Crystal; Space group; Case; Theory; Remark; Result
gaseous Re(OH)2; -; name: dihydroxorhenium; PBE0-D3(BJ)//ωB97X-D3(BJ); "not checked against measurements; includes a large, rough spin-orbit shift; a ground state's spin is unsure"; "vertical ionization energy 8.10 eV; AEA 0.86 eV"
pair of neutral Fe atoms in vacuum; -; lowest state found, V(r)/(Z_1Z_2e²/4πε_0r); scalar-relativistic r2SCAN; not checked against measurements; φ(r = 2 Å) -0.000328
an adlayer of atomic C on Al-terminated γ-TiAl(110); -; 1.37 nm² cell; RPBE//rev-vdW-DF2; "not checked against measurements; a forced packing, past saturation"; average formation energy per adsorbate with respect to CH4 and H2 gases, 12.4 adsorbates/nm² 2.46 eV
cubic Mo; Im-3m, no. 229; tensile axis ∥ [110], all other σij = 0; r²SCAN; "not checked against measurements; in r2SCAN an instability sets in before the peak"; nominal tensile strain at the stress maximum 30 %
Mn solute atom at the Σ3 (112) symmetric tilt grain boundary about [1-10] in fcc Ir; -; segregation site: most compressed Ir, boundary area per solute atom = 0.72 nm²; r²SCAN; this method missed its lab check; segregation energy ΔE_seg from a bulk Ir substitutional site (negative if bound) 0.14 eV
β-Ga2O3; C2/m; Li on Ga's site, on the Ga site with 6 O neighbours at a mean 2.00 Å, net spin 1 μB at charge -1 and 0 μB at charge -2, in a metastable form at charge -1; HISS; such values missed their lab check; "vertical optical emission energy, conduction band to defect, charge -1 before capture 2.04 eV; vertical excitation energy from the defect level to the CBM, initial charge state -2 4.70 eV"
Zn at the Σ5 (210)[001] symmetric tilt grain boundary in fcc Rh; -; substituting for Rh, 6.19 solute atoms per nm²; r²SCAN; -; "minimum Zn-Rh distance 2.37 Å; Q_Bader of solute Zn 0.43 e; segregation-induced normal expansion of the grain boundary, relative to the undecorated boundary -0.11 Å"
a free-standing (001) film of 6 cation layers cut from brookite (Pbca) TiO2; -; indexed on a 9.2 × 5.4 × 5.1 Å cell, with 1 H2O taken up on each face per 50 Å² cell; one-shot HSE06 on r2SCAN+rVV10 orbitals and geometries; "this method missed its lab check; sensitive to the arrangement of H; the k-mesh can miss a band edge"; E_vac − E_VBM(bulk) averaged over both surfaces 8.26 eV
magnesium-doped ZrO2 in the polar Pca2_1 phase, Mg on 3.12% of cation sites with compensating V_O on 1.56% of O sites; -; (001) thin film, in-plane biaxial strain +1%, one Zr31MgO63 quasirandom supercell, homogeneous ferroelectric switching along the Pbcm path in which O²⁻ penetrates the cation planes; LDA; "the same calculation in r2SCAN+rVV10 missed its lab check; real films switch at far lower fields"; "forward-switching intrinsic Ec, from the steepest gradient of the energy–polarization path 14.1 MV/cm; intrinsic Ec from the steepest slope of the path (backward) 14.1 MV/cm"
hydroxylated (101) face of α-cristobalite SiO2 with 4.9 OH nm⁻² present as single silanols; -; band of the O-H stretch of OH bonded to Si (2 modes per cell) at the reacting site before the step O-H* + InMe3 → O-InMe2* + CH4, 1.6 nm² surface cell; rev-vdW-DF2; -; mean internuclear distance r of the bonds taking part in the stretch 0.976 Å
H-transfer step from adsorbed SiH2 to the Ni(111) surface, SiH2* → SiH* + H*; -; -; r2SCAN+rVV10//rev-vdW-DF2; not checked against measurements; reaction energy E_rxn, non-interacting separate adsorbates -0.24 eV
MgCp2 adsorbed on a free sheet of graphene; -; coverage 0.77 per nm², intact; r2SCAN+rVV10; -; smallest interatomic distance between non-bonded adsorbate H and surface C atoms 2.84 Å
N on O's site in amorphous In-Zn oxide (In:Zn = 2:1); -; at an O site originally bonded to Zn at 1.98 Å, In at 2.12 Å, In at 2.12 Å, In at 2.59 Å; r²SCAN; "a learned potential made the glass; not checked against measurements, and a related check on crystals missed; one site in one model; in a larger cell the conduction band may take its electrons"; "energy change on filling the oxygen vacancy from ½N2 (charge 0 before and -1 after, Fermi level at the conduction band edge, negative if favourable) 0.05 eV; energy change on filling the oxygen vacancy from ½N2 (charge +2 before and -1 after, Fermi level at the conduction band edge, negative if favourable) 2.10 eV"
gaseous WCl5(OEt); -; name: pentachloro(ethoxo)tungsten; ωB97M-V//ωB97X-D3(BJ); not checked against measurements; vertical ionization energy 10.71 eV
the aqueous cleavage of the Si-O bond of Si(OH)F2-OSiH3 (a cluster model of SiO2) by water (helped by H3PO4); -; 3 further explicit waters, etchant at 1 mol/L, associative path; LC-ωPBE-D3(BJ)/SMD//B3LYP-D4; "this method missed its lab check; in ωB97M-V/SMD it lies below a neighboring minimum, so is no barrier from that side"; Gibbs free energy of TS3 (H transfer) relative to the separated reactants at 25 °C 31.5 kJ/mol
gaseous In(NH2)2; -; name: diamidoindium; ωB97X-D3(BJ); -; "Hirshfeld charge q(In) 0.46 e; Hirshfeld charge per amido ligand -0.23 e; Hirshfeld spin density on In 0.69; Hirshfeld spin population ρs of each NH₂ ligand 0.15"
reaction TiBr* + H* → Ti* + HBr* on Al-terminated Al3Ti(110); -; -; harmonic transition-state theory on r2SCAN+rVV10//rev-vdW-DF2; "the same calculation in rev-vdW-DF2 missed its lab check on barriers; the program warned about an electronic state; a lower minimum lies just before the saddle; the saddle is mainly another motion than the bond's breaking"; "log₁₀(k1/s⁻¹), forward step, per site with θ = 1 for each adsorbed reactant, T = 200 °C -13.1; log₁₀(k1/s⁻¹), forward step, per site with θ = 1 for each adsorbed reactant, T = 300 °C -8.3; log₁₀(k1/s⁻¹), forward step, per site with θ = 1 for each adsorbed reactant, T = 400 °C -5.0"
S_Mo in MoSi2(112) (tetragonal, Si-terminated, site depth 3.1 Å); -; S moves off-site on relaxation; RPBE on rescaled rev-vdW-DF2 geometries; the same calculation in rev-vdW-DF2 missed its lab check on pure metals; "E_f(S_Mo) referenced to H2S(g) − H2(g) and solid Mo 4.35 eV; energy of segregation from the corresponding site 5.0 Å deep to this site (negative if favorable) -0.78 eV"
adsorbed HBr on the distorted bare c-TaN(100) surface; -; coverage 0.65 per nm², reacted: split into Br (on Ta) and H (on Ta), 1 Br-H bond opened; r2SCAN+rVV10; "this method missed its lab check; the thin slab distorts; the surface is metastable, as it has a lower form"; ΔE_ads, reactive, from the gas phase (exothermic < 0) -2.98 eV
Bi dopant at the fcc-Cu Σ17[001](410) STGB; -; Γ = 1/0.79 atoms/nm²; PBEsol; the same calculation in r2SCAN missed its lab check; min E_seg vs. substitutional solute in bulk Cu (E_seg < 0: segregation favored) -1.79 eV
BPSG (Si28B6P4O75 model, Si:B:P = 14:3:2); -; reaction B-O + H2 → B-H + H-O of one molecule with one B-O bond, at one 1.37 Å bond chosen for a low-energy saddle point, where the B under attack has 3 O neighbours and the leaving O has 1 B and 1 Si, its other bond lying at 129° to this one; r2SCAN+rVV10; "this method missed its lab check on reaction energies; the glass is a bond-switching model"; "ΔGr (T = 25 °C, pi = 1 bar for every gas) 1.01 eV; ΔGr (T = 400 °C, pi = 1 bar for every gas) 1.50 eV; ΔGr (T = 900 °C, pi = 1 bar for every gas) 2.17 eV"
gas-phase reaction In(OiPr)3 → InH(OiPr)2 + Me2CO; -; -; r2SCAN-D4//PBE0-D3(BJ); not checked against measurements; enthalpy of activation, ΔH‡, at T = 298 K for one step 107.1 kJ/mol
3C-GaP; -; phosphorus–gallium divacancy (v_{P}–v_{Ga}), charge -1, spin 1/2, about Cs symmetry, nucleus: Ga with 4 P at 2.36 to 2.39 Å, 6.78 Å from the atom with the most spin; DD-PBE0 on HSE06 geometries; this charge is never the stable one; net unpaired spin inside the atomic Voronoi polyhedron 0.007 electrons
gas-phase dissociative ionization e⁻ + PhSH → Ph⁺ + SH + 2 e⁻; -; parent molecule: benzenethiol; r2SCAN-D4//ωB97X-D3(BJ); not checked against measurements; thermodynamic threshold energy at 0 K 11.77 eV
β-Si3N4(0001) with surface group densities of 6.0 nm⁻² for NH2 and 6.0 nm⁻² for NH; -; "etch step (*N)2Si(OH)2 + H2O(g) → (*N)Si(OH)3 + *NH (H2O breaking the Si-N back bond, with a neighbouring group of the surface as the proton's relay; once the site has reacted with 1 H2O; the site also has a dative bond to *NH2), cell area 1.50 nm²"; r2SCAN+rVV10; -; calculated thin-slab bandgap (before the etch step, surface states included) 3.82 eV
bare Co(0001); -; "HfCl4 adsorbed on a full inhibitor layer of acetylacetone (enol) (bound by Hacac → C5H7O2* + ½ H2; 2.7 per nm²), 1.47 nm² cell"; optB88-vdW//r2SCAN+rVV10; not checked against measurements; adsorption energy for molecular (undissociated) adsorption, negative if favourable -0.50 eV
gaseous AlH(SH)⁻; -; singlet, anion of: hydrido(sulfanyl)aluminium; ωB97X-D3(BJ); -; "harmonic wave number ν̃ of vibration 1 of 6 in order of increasing energy 368 cm^-1; harmonic wave number ν̃ of vibration 2 of 6 in order of increasing energy 469 cm^-1; harmonic wave number ν̃ of vibration 3 of 6 in order of increasing energy 495 cm^-1; harmonic wave number ν̃ of vibration 4 of 6 in order of increasing energy 744 cm^-1; harmonic wave number ν̃ of vibration 5 of 6 in order of increasing energy 1501 cm^-1; harmonic wave number ν̃ of vibration 6 of 6 in order of increasing energy 2744 cm^-1"
gaseous Zr(OH)3; -; name: trihydroxozirconium; ωB97X-D3(BJ); -; "zero-point energy correction 1.009 eV; lowest harmonic vibrational frequency 66 cm^-1; highest harmonic frequency ω_max 4021 cm^-1"
dissociative (e,2e) ionization of gas-phase HCNH to CH⁺ and neutral NH; -; parent molecule: iminomethyl radical; B2GP-PLYP-D3(BJ)//ωB97X-D3(BJ); not checked against measurements; thermodynamic threshold energy at 0 K 17.74 eV
wurtzite AlN; -; (0001) film at +3% biaxial strain; r2SCAN+rVV10; -; "Al effective coordination number 4.0; mean bond length of aluminum atoms 1.918 Å; N effective coordination number 4.0; mean bond length of nitrogen atoms 1.918 Å"
bare TiSi2(001) in the C54 phase; -; reaction Si(nPr)(OMe)3 → Si(nPr)(OMe)2* + OMe* (Si(nPr)(OMe)3 = trimethoxy(propyl)silane), surface cell area 1.57 nm²; r2SCAN+rVV10; "this method missed its lab check on barriers; the slab has a lower form"; transition-state energy referenced to the reactants at infinite separation -2.01 eV
c-Si; -; substitutional In dopant (In_{Si}), lowest-energy structure taken separately for each charge; r²SCAN; -; principal value of the isotropic elastic dipole tensor, P, for q = -1 and EF = E_VBM (positive = expansive) 6.9 eV